| formula | symmetry | theory | result |
|---|---|---|---|
| CoNi3B4 | Pm | r2SCAN | average distance d_avg from Co to the 7 nearest atoms 2.112 Å; average distance d_avg from Ni to the 7 nearest atoms 2.138 Å |
| FeCo3B4 | Cmc21 | PBEsol | average distance d_avg from Co to the 7 nearest atoms 2.095 Å |
| monoclinic tricobalt tetraselenide | - | r2SCAN | average distance d_avg from Co to the 7 nearest atoms 2.476 Å |